First-principles data

monoclinic V2AsSe in P21/m, monoclinic, (101) surface; learned potential, on a structure that it relaxed and DFT didn't; MLIP adsorption energy of C (MLIP-relaxed structure, no DFT relaxation): 2.83 eV; MLIP adsorption energy of O (MLIP-relaxed structure, no DFT relaxation): -0.96 eV; ΔE_C* − ΔE_O* (ML potential, geometry relaxed by the same potential and not by DFT): 3.79 eV